Calculations on monoclinic Al3 Co1 Cu2 Li1 Sc1 Ta1 in Pm (+1.6% (001) biaxial strain) with HSE06 yield a density of states within about 0.2 eV of the Fermi level of 0.465 states/eV per atom, an energy relative to the unstrained cell of 3.444 meV/atom and a mean in-plane stress, positive in tension of 2.228 GPa.
Calculations on tetragonal Cd1 Ge1 Se4 Zn1 in I-4 (-1.5% (001) biaxial strain) with TASK (remark: doubtful) yield a hole mass (harmonic mean over directions) of 0.835 m_e.
Calculations on orthorhombic H1 O1 Sc1 Se1 in Cmc21 with r2SCAN+D3(BJ) yield a formation energy of -2.01 eV per atom.
With PET-OMat-S (machine-learned potential), we obtain for tetragonal Ag12 Bi3 Sn1 in P4/mmm a lowest optical phonon at the zone centre (negative if imaginary) of 25.89 cm⁻¹.
With r2SCAN, we obtain for cubic Fe1 Ta1 in Pm-3m (moments at tetrahedral angles) a density of states within about 0.4 eV of the Fermi level of 0.846 states/eV per atom and a largest spin moment on one atom of 1.554 μB.
Calculations on orthorhombic Co2 Fe3 Ni1 Pt6 in Amm2 (under 1.5 GPa pressure) with EAM (force field) yield a volume of 12.7 Å³ per atom.
Calculations on orthorhombic Cu1 Ge1 V2 in Ama2 with SevenNet-0 (machine-learned potential) yield a bulk modulus of 149 GPa.
With MACE-MPA-0 (machine-learned potential), we obtain for monoclinic La1 Na2 Te4 Y1 in P2/m a shear modulus (Hill average) of 16.00 GPa, a Young's modulus (Hill average) of 39.46 GPa, a Poisson's ratio (Hill average) of 0.233, a longitudinal speed of sound in a polycrystal of 3.096 km/s, a transverse speed of sound in a polycrystal of 1.826 km/s and an elastic Debye temperature of 186.1 K.